r2SCAN+U gives triclinic Mn7 O24 P6 in P-1 a bulk modulus K of 75 GPa. DFT (r2SCAN) predicts that cubic C1 Ga2 Mn6 in Fm-3m has a bulk modulus K of 104 GPa. DFT-PBEsol gives ScTi2O5 in C2/c a bulk modulus K of 194 GPa. r2SCAN+rVV10 predicts that hexagonal Hf2 Sn1 in P63/mmc has a bulk modulus K of 124 GPa. DFT (r2SCAN) gives V5Mn4Ru in P4/mmm a bulk modulus K of 106 GPa. DFT (r2SCAN) gives NaGd2Te3 in C2/m a bulk modulus K of 43 GPa. r2SCAN+U predicts that pyrochlore Y2Ge2O7 has a bulk modulus K of 216 GPa. DFT (r2SCAN) gives monoclinic N3 O1 Ti8 in C2/m a bulk modulus K of 191 GPa. r2SCAN+rVV10 predicts that SrAg2SiSe4 in I222 has a bulk modulus K of 47 GPa. r2SCAN+rVV10 predicts that CdAlSbTe in R3m has a bulk modulus K of 49 GPa. r2SCAN+rVV10 gives trigonal Hf3 Li1 Se6 in P-31m a bulk modulus K of 41 GPa. DFT (r2SCAN) gives Mg2Au in P4/mmm a bulk modulus K of 63 GPa.